Computed values

According to HSE06, GeInPt5 [P4/mmm] (-1.5% biaxial strain parallel to (001)) has a calculated E_g of 0.00 eV.

At the HISS level, CoF6Pt [P-31c] shows a magnetic moment per atom of 0.38 Bohr magnetons per atom.

At the LDA level, AlCu2Pt [P4/mmm] shows an electronic DOS in a window of about ±0.2 eV centered on the Fermi energy of 0.400 states/eV per atom and an average electron speed at the Fermi level of 6.453 10⁵ m/s.

According to r2SCAN+SOC, Ag2HfRh4Si [P4/mmm] has an electronic DOS in a window of about ±0.2 eV centered on the Fermi energy of 0.527 states/eV per atom.

At the DD-r2SCANH level, AgBiSe4Si [C2] (I-4-type ordering) (remark: doubtful: the cells may differ in a second way, such as a distortion that only some of them made, so their differences needn't come from the stated change) shows a calculated E_g of 1.17 eV.

According to WC, AlMgScTe4 [I-4] (+1% strain along the [110] axis, no transverse cell relaxation) has a calculated direct band gap of 1.588 eV.

According to PBEsol, Pb4SnSe5 [R-3m] (at 3 GPa) has a V/N of 26.6 Å^3/atom.

According to vdW-DF2, Se2Sn [R-3m] has a second-order elastic constant C13 of 11.42 GPa, a second-order elastic constant C33 of 19.61 GPa, a second-order elastic constant C44 of 3.74 GPa and a Voigt-Reuss-Hill Poisson ratio ν_VRH of 0.296.

According to MACE-MPA-0 (machine-learned potential), BaHf3O9Pb2 [Cmmm] has a frequency of the lowest Γ-point optical mode (negative values denote imaginary frequencies) of -104.0 cm-1.

According to rigid-ion Morse (force field), Al2GeMnO6 [R3] (remark: without LO-TO splitting) has a top zone-centre optical mode of 874 cm-1.

At the HSE06 level, In4C2SSe [I-4] shows a conduction-band effective mass of 0.10 m0.

At the PBEsol level, B2Mn5Si [I4/mcm] shows a V/N of 9.6 Å^3/atom.

At the r2SCAN level, Ta2RuGe2 [P4/mbm] shows a second-order elastic constant C33 of 304.9 GPa, a second-order elastic constant C44 of 102.6 GPa, a Voigt-Reuss-Hill Poisson ratio ν_VRH of 0.277, a polycrystalline longitudinal elastic wave velocity v_l of 5.302 km/s, a polycrystalline shear wave velocity of 2.946 km/s and an elastic Debye temperature θ_D of 388.4 K.

At the TPSS level, In4BPAs4 [Imm2] (remark: doubtful: it includes the strain energy of another functional's geometry) shows a heat of formation of 0.04 eV per atom.

According to rev-vdW-DF2, In3PbRu2 [Pmna] (remark: doubtful: it includes the strain energy of another functional's geometry) has a total energy with respect to the Fmmm-ordered phase of -0.811 meV atom⁻¹.

According to HSE06, BrISn [Pnma] has a calculated E_g of 3.05 eV.